Computed values

| Crystal | Space group | Method | Result |
|---|---|---|---|
| Ba2LaAgTi4O12 | No. 139 | hybrid DFT (HSE06) | theoretical band gap with spin-orbit coupling 3.14 eV; density 6.21 g/cm³; energy above competing phases 51 meV/atom |
| GeSi4C5 | No. 44 | DD-RSH-CAM with spin-orbit coupling | theoretical excess of the least direct gap over the band gap by DD-RSH-CAM 0.02 eV |